## a 2-atom Sn cluster on monolayer 1T-SnS2, lowest form found, unreacted with the surface
rev-vdW-DF2 results
remark: the same calculation in r2SCAN+rVV10 missed its lab check; the program warned about an electronic state
mean adsorption energy per atom relative to free atoms (positive = exothermic): 2.76 eV

## Sn_3 cluster on Si(100)-(2×1) with H on both dimer atoms, one apiece, lowest-energy structure found, unreacted with the surface
rev-vdW-DF2 results
remark: the same calculation in r2SCAN+rVV10 missed its lab check; rests on an intact structure that is metastable against reacting with the surface; the program warned about an electronic state; the heaped form may be barely stable, or a saddle
mean adsorption energy per atom relative to free atoms (positive = exothermic): 2.18 eV